Q: What does r2SCAN give for HgZn3S4 (space group Pm)?
A: The a-axis length is 6.756 Å, the b lattice parameter is 3.878 Å and the c lattice constant is 12.85 Å.